First-principles data

crystal	space group	system	method	result	lab value
hexagonal TiB2	-	-2.25% uniaxial strain along [11-20], other dimensions held	HSE06	calculated E_g 0.0 eV	unstrained TiB2 (P6/mmm): band gap 0 eV (a metal, no gap)
Y2Si2Se7	C2/m	-	BEEF-vdW	formation energy per atom -0.9 eV/atom	-
GaAlSe3 (gallium aluminum selenide)	Cmc21	-	HSE06+D3(BJ)	atomic volume 22 Å³ per atom	-
Mg2CdZnO4 (magnesium cadmium zinc oxide)	I-42m	-	PET-OMAD-S+D3(BJ) (machine-learned potential)	bulk modulus B_0 125 GPa	-